Calculated properties

Crystal & System & Method & Remark & Result \\
\hline
(SH + H)/Ge(100)-(2×1) with one pair on every dimer and all pairs oriented alike along the row & band of the S-H stretch of SH bonded to Ge (one mode per cell) at the reacting site before the step S-H* + SiMe3(NMe2) → S-SiMe3* + HNMe2, lateral cell size 1.3 nm² & DFT (PBEsol) & not checked against measurements; rough, from few k-points & in-plane IR intensity per cell (x + y) 42 km/mol \\
β-Si3N4(10-10) with 4.5 NH2 and 4.5 NH per nm² & band of the Si-N stretch of NH2 bonded to Si (2 modes per cell) at the reacting site after the step N-H* + Hf(NMe2)4 → N-Hf(NMe2)3* + HNMe2, 1.3 nm² cell & DFT (PBEsol) & not checked against measurements; the product may have lower forms & per-cell infrared absorption intensity for light polarized normal to the surface 36 km/mol \\
bare Ru(0001) surface & band of the antisymmetric Si-C stretch of CH3 bonded to Ru and Si (one mode per cell) at the reacting site after the step SiHMe3 → SiMe3* + H*, lateral cell size 1.0 nm² & rev-vdW-DF2 & not checked against measurements; the product may have lower forms & per-cell infrared absorption intensity for light polarized normal to the surface 0.0 km/mol \\
SiO2(101) (α-cristobalite, 4.9 single silanols/nm²) & band of the bend of OH bonded to Si (mixed with the motion of the slab's own bonds; one mode per cell) at the reacting site after the step O-SiMe3* + SiH2Cl2 → O-SiH2Cl* + SiMe3Cl (earlier: SiMe3(NMe2) binds at O-H and loses NMe2 as HNMe2), lateral cell size 1.6 nm² & r2SCAN+rVV10 & not checked against measurements; the product may have lower forms; less sure, as it couples to atoms that were held & per-cell infrared absorption intensity for light polarized normal to the surface 42 km/mol \\
hydroxylated monoclinic HfO2(-111), with 2.3 terminal OH and 2.3 bridging OH per nm² & band of the bend of OH bonded to Hf (one mode per cell) at the reacting site before the step O-H* + Ru(EtCp)(dmpd) → O-Ru(EtCp)* + Hdmpd (dmpd = 2,4-dimethylpentadienyl), 1.3 nm² cell & rev-vdW-DF2 & not checked against measurements & per-cell infrared absorption intensity for light polarized normal to the surface 24 km/mol \\
H-terminated Si(100)-(2×1) (one H per dimer atom) & band of the skeletal bend at CH bonded to two C and Hf (mixed with the bend of CH bonded to two C and Hf; the highest in wavenumber of 3 such; 2 modes per cell) at the reacting site after the step Si-H* + Hf(MeCp)2Me(OMe) → Si-Hf(MeCp)2(OMe)* + CH4, lateral cell size 1.2 nm² & DFT (PBEsol) & not checked against measurements; the product may have lower forms & per-cell infrared absorption intensity for light polarized normal to the surface 6.3 km/mol \\
4H-SiC(0001) with each surface Si atom singly terminated by hydrogen & band of the symmetric Hf-N stretch of N bonded to two C and Hf (mixed with the rock of CH3 bonded to N; symmetric N-C stretch of CH3 bonded to N; one mode per cell) at the reacting site after the step Si-H* + Hf(NMe2)4 → Si-Hf(NMe2)3* + HNMe2, lateral cell size 1.0 nm² & DFT (PBEsol) & not checked against measurements; the product may have lower forms; rough, from few k-points & in-plane IR intensity per cell (x + y) 5.0 km/mol \\
bare AlN(10-10) & band of the symmetric Si-C stretch of CH3 bonded to Si (mixed with the antisymmetric Al-N stretch of N bonded to three Al and Si; the lower in wavenumber of 2 such; one mode per cell) at the reacting site after the step SiMe3(NMe2) → SiMe3* + NMe2*, 0.9 nm² cell & rev-vdW-DF2 & not checked against measurements; the product may have lower forms & per-cell infrared absorption intensity for light polarized normal to the surface 7.7 km/mol \\
a-InGaZnO4 with 6.9 surface OH sites per nm² & band of the symmetric C-H stretch of CH3 bonded to N (2 modes per cell) at the reacting site before the step O-H* + O-SiMe2(NMe2)* → (O)2SiMe2* + HNMe2 (earlier: SiMe2(NMe2)2 binds at O-H and loses NMe2 as HNMe2), lateral cell size 1.2 nm² & r2SCAN+rVV10 & not checked against measurements; one small patch, and a learned potential made the glass & per-cell infrared absorption intensity for light polarized normal to the surface 24 km/mol \\
bare Mo(110) & band of the symmetric stretch of H bonded to B and Mo (mixed with the antisymmetric stretch of H bonded to B and Mo; the highest in wavenumber of 3 such; one mode per cell) at the reacting site after the step BH3 → BH2* + H*, 1.1 nm² cell & r2SCAN+rVV10 & not checked against measurements; the product may have lower forms & per-cell infrared absorption intensity for light polarized normal to the surface 0.0 km/mol \\
hydroxyl-terminated α-Al2O3(0001) (15.3 μ-OH/nm²) & band of the torsion of OH bonded to Hf (one mode per cell) at the reacting site before the step O-H* + O-Hf(OH)3* → (O)2Hf(OH)2* + H2O (earlier: HfCl4 binds at O-H and loses Cl as HCl, then H2O replaces the grafted group's Cl with OH, releasing HCl (three times)), lateral cell size 1.4 nm² & DFT (PBEsol) & not checked against measurements; less sure, as it couples to atoms that were held & per-cell infrared absorption intensity for light polarized normal to the surface 26 km/mol \\
bare Rh(111) surface & band of the up-and-down vibration of H bonded to three Rh (one mode per cell) at the reacting site after the step N2H4 → NHNH2* + H* (N2H4 dissociates at a bond to H), lateral cell size 1.0 nm² & rev-vdW-DF2 & not checked against measurements; the product may have lower forms & per-cell infrared absorption intensity for light polarized normal to the surface 0.1 km/mol \\
bare Ir(111) surface & band of the twist of CH2 bonded to C and Ir (mixed with the bend of CH bonded to two C, Ir and Pt; one mode per cell) at the reacting site after the step Pt(MeCp)Me3 → C9H15Pt* + H* (Pt(MeCp)Me3 dissociates at a C-H bond of the ring's methyl), lateral cell size 1.0 nm² & r2SCAN+rVV10 & not checked against measurements; the product may have lower forms & per-cell infrared absorption intensity for light polarized normal to the surface 0.0 km/mol \\
clean Si0.75Ge0.25(001)-2×1 & band of the symmetric P-H stretch of PH2 bonded to Si (one mode per cell) at the reacting site after the step PH3(g) → PH2* + H* (at the two atoms of one dimer (bare Si and bare Si)), 2.4 nm² cell & r2SCAN+rVV10 & not checked against measurements; the product may have lower forms & per-cell infrared absorption intensity for light polarized normal to the surface 0.5 km/mol \\